DFT results

We ran r2SCAN on S on O's site in wurtzite BeO (P63mc) and found that its distance from the S atom to its nearest neighbour, Be (charge +1) is 1.95 Å, its displacement of the S atom from the lattice site (charge +1) is 0.04 Å, its distance from the S atom to its nearest neighbour, Be (charge -2) is 1.90 Å and its displacement of the S atom from the lattice site (charge -2) is 0.10 Å.
When the band of the antisymmetric P-H stretch of PH2 bonded to Ge (one mode per cell) at the reacting site after the step PH3(g) → PH2* + H* (at two bonded surface atoms (bare Ge and bare Ge)) on Ge(110) slab with H atoms on the remaining surface sites (cell covering 1.4 square nanometres) is calculated with r2SCAN+rVV10 (remark: the product may have lower forms), the harmonic wavenumber is 2390 cm-1, the anharmonic wavenumber (Morse estimate) is 2299 cm-1 and the harmonic wavenumber with D in place of H is 1717 cm-1.
We ran HSE06 on r2SCAN geometries on an In atom (bonded to 6 O at 2.10 to 2.28 Å) in a-In-Ga-O (cation ratio In:Ga = 1:1) (defect-free, melt-quenched sample 1) (remark: such values missed their lab check, which had only other elements; a learned potential made the glass) and found that its quadrupole coupling C_Q of ¹¹⁵In is 108 MHz.
We ran ωB97X-D3(BJ) on the gas-phase addition of H$_2$ to MoO$_2$I$_2$ to form Mo(OH)$_2$I$_2$ and found that its H-H distance (broken bond, in the product) is 4.23 Å, its H-H Mayer bond order (broken bond, in the product) is 0.00, its H-O distance (new bond in the product) is 0.97 Å, its H-O Mayer bond order (new bond in the product) is 0.93 and its Hirshfeld charge on the Mo in the product is 0.64 e.
We ran transition-state theory on optB88-vdW//r2SCAN+rVV10 on tetraisopropoxohafnium adsorbed on a full inhibitor layer of acetylacetone (enol) (bound by Hacac → C5H7O2* + ½ H2; 2.7 per nm²) on bare tungsten(110) (cell footprint 1.48 nm²) (remark: not checked against measurements; with estimated vibrations) and found that its Arrhenius activation energy of molecular desorption (250 °C) is 1.04 eV, its log10 of the rate constant of molecular desorption in s⁻¹ (150 °C) is 7.5, its log10 of the rate constant of molecular desorption in s⁻¹ (250 °C) is 9.9 and its log10 of the rate constant of molecular desorption in s⁻¹ (350 °C) is 11.5.
When a free-standing HfO$_2$ slab (parent phase: polar orthorhombic Pca21, orientation: (001), cation layers: 6) (1 Ti_Hf per 1×2 surface cell (52 Å²) in cation layer 1 from the P− surface, 2 × (OH⁻ on P+, H⁺ on P−) adsorbed per cell, polar axis ∥ [001]) is calculated with one-shot HSE06 on r2SCAN+rVV10 orbitals and geometries (remark: not checked against measurements), the solution energy (taking up rutile TiO2 and giving off monoclinic HfO2) is -0.398 eV per Ti.
We ran r2SCAN on an O atom (bonded to 1 Ga and 2 Zn; 3.13 Å from the defect) at interstitial H (charge -1; as H on metal; nearest metals Zn at 1.6 Å, Zn at 1.6 Å, Zn at 2.6 Å, Zn at 2.8 Å and Zn at 3.5 Å) in amorphous Ga-Zn oxide (Ga:Zn = 1:2) (remark: such values missed their lab check; a learned potential made the glass; usually not the lowest form at this charge; includes a lasting rearrangement of the glass) and found that its quadrupole coupling C_Q of ¹⁷O is 4.87 MHz and its field-gradient asymmetry η is 0.55.
We ran rev-vdW-DF2 on the reaction CH2NH* → CHNH* + H* on Al/Co-terminated CoAl(110) and found that its C-H distance in the transition state (breaking bond) is 1.53 Å, its magnitude of the transition state's imaginary frequency (rigid slab) is 664 cm-1, its net Bader charge on the adsorbate in the transition state is -1.01 e and its zero-point correction to the forward barrier is -0.09 eV.
We ran r2SCAN + Boltzmann transport on P-3m1 Pt2Al3(01-12) with a flat, clean surface (primitive surface unit cell) (remark: this method missed its lab check on pure metals) and found that its diffuseness 1 - p of electron scattering (share of drift momentum lost, 0 if specular) is 0.512, its added resistivity times thickness per surface of a thick film (averaged over current directions) is 14.80 μΩ cm nm, its added resistivity times thickness per surface of a thick film (current along [2-1-10]) is 2.89 μΩ cm nm, its added resistivity times thickness per surface of a thick film (current along [01-1-1]) is 26.57 μΩ cm nm, its diffuseness 1 - p of electron scattering (share of drift momentum lost, 0 if specular) (before relaxation) is 0.499 and its added resistivity times thickness per surface of a thick film (if it were fully diffuse) is 28.88 μΩ cm nm.
We ran a collision-limit estimate on ωB97M-V//PBE0-D3(BJ) on the gas-phase reaction Zr(NEt2)4 → Zr(NEt2)3 + NEt2 (remark: not checked against measurements) and found that its log10 of an upper bound on the high-pressure rate constant in s⁻¹ (200 °C) is -20.3, its log10 of an upper bound on the high-pressure rate constant in s⁻¹ (300 °C) is -13.1 and its log10 of an upper bound on the high-pressure rate constant in s⁻¹ (400 °C) is -8.1.
We ran ωB97M-V//ωB97X-D3(BJ) on rearranged CFBrI$_2$⁺ → CFBrI + I⁺ (gas phase) (remark: not checked against measurements) and found that its dissociation energy at 0 K is 2.80 eV.
When hydrolysis of the Si–O bond in the SiO$_2$ cluster model Si(OH)$_2$F-OSiH$_3$ by H2O in aqueous solution (associative reaction in pure water with 3 more waters included explicitly) is calculated with r2SCAN-D4/SMD//B3LYP-D4 (remark: this method missed its lab check; the change with temperature is unreliable), the log10 of the Eyring rate per bond in s⁻¹ (80 °C, in pure water) is 4.2 and the log10 of the Eyring rate per bond in s⁻¹ (160 °C, in pure water) is 4.2.